Computed values

Crystal  Space group  System  Functional  Remark  Result
Nb4WMo5 (110) surface  P4/mmm  thickness t = 4.5 Å  r2SCAN+SOC  doubtful  density of states within about 0.2 eV of the Fermi level 1.393 states/eV per atom
CaScNi2Al4 (010) surface  Amm2  thickness t = 6.0 Å  hybrid DFT (HSE06)  -  density of states within about 0.2 eV of the Fermi level 0.576 states/eV per atom
TaVB3 (001) surface  Cmcm  thickness t = 4.6 Å  DFT (r2SCAN)  -  density of states within about 0.2 eV of the Fermi level 0.462 states/eV per atom
Ti2Ta2C3 (001) surface  C2/m  thickness t = 5.2 Å  rMS-RPBEl  -  density of states within about 0.2 eV of the Fermi level 0.698 states/eV per atom
TaRu3Al2 (110) surface  P4/mmm  thickness t = 8.7 Å  r2SCAN+SOC  doubtful  density of states within about 0.2 eV of the Fermi level 0.679 states/eV per atom
Zr2Co3Si4  Cmce  (110) surface, 9.6 Å film  HSE12  -  density of states within about 0.2 eV of the Fermi level 0.316 states/eV per atom
Fe2Pt (001) surface  I41/amd  thickness t = 16.9 Å  DFT (r2SCAN)  -  density of states within about 0.2 eV of the Fermi level 0.738 states/eV per atom; largest spin moment on one atom 3.397 μB
Mg4Ag5Bi  P4/mmm  -  hybrid DFT (HSE06)  -  density of states within about 0.2 eV of the Fermi level 0.302 states/eV per atom
Y6PdCu5  Cmmm  (010) surface, 14.6 Å film  BEEF-vdW  -  density of states within about 0.2 eV of the Fermi level 0.801 states/eV per atom
Pd2Al (100) surface  I4/mmm  thickness t = 13.2 Å  hybrid DFT (HSE06)  doubtful  density of states within about 0.2 eV of the Fermi level 0.354 states/eV per atom
Mo2RuCu (110) surface  P4mm  thickness t = 9.0 Å  DFT (PBEsol)  -  density of states within about 0.2 eV of the Fermi level 1.035 states/eV per atom
Ti2Co2Pd (100) surface  P4/mbm  thickness t = 13.5 Å  BEEF-vdW  -  density of states within about 0.2 eV of the Fermi level 1.000 states/eV per atom